mTASK gives AuAgO₃ (Cc) an electron effective mass of 1.31 m_e.
DFT (r2SCAN) predicts that AgZrHf (I4mm) has a density of states within about 0.2 eV of the Fermi level of 0.434 states/eV per atom and a mean Fermi velocity of 4.595 10⁵ m/s.
DFT (PBEsol) gives Mo substituting for Nb in Co₉WNb₂ (P4/mmm) (1 out of 8) a substitution energy of 0.6 eV.
hybrid DFT (HSE06) predicts that a neutral Fe vacancy in RbFeSe2 (C2/c) (32-atom cell, from the pure elements) (remark: doubtful: it includes the strain energy of another functional's geometry) has a formation energy of 4.1 eV.
HSEsol gives a neutral S vacancy in Y2SiS (I41/amd) (32-atom cell) a density of states within about 0.4 eV of the Fermi level of 0.219 states/eV per atom.
hybrid DFT (HSE06) gives Pb₂O₃ (lead sesquioxide) (Pnma) a calculated band gap of 1.2 eV.
HSE06+D3 gives a sheet of Sb2OSSe (C2/m) (1 layer) an electron affinity of 3.1 eV.
WC gives a neutral vacancy on the Ba sublattice (next to 7 Zn) in Zn₃AgBa₄ (Pmm2) (supercell size: 32 atoms) a density of states within about 0.4 eV of the Fermi level of 0.856 states/eV per atom.
DFT (r2SCAN) gives GaCoFeTi (F-43m) a density of states within about 0.4 eV of the Fermi level of 0.273 states/eV per atom.
TM predicts that W substituting for Hf (site 4 of 5) in Hf7TiC2N2 (Pmm2) (1 in 21) has a density of states within about 0.4 eV of the Fermi level of 0.462 states/eV per atom.
DFT (r2SCAN) gives ZnNi₆Hf (P-6m2) a formation energy of -0.2 eV/atom.
DFT (r2SCAN) gives a neutral Te antisite on the Pt site in Pt₃SeTe₅ (P31m) (vs. pure elements, 27 atoms/cell) a formation energy of 2.2 eV.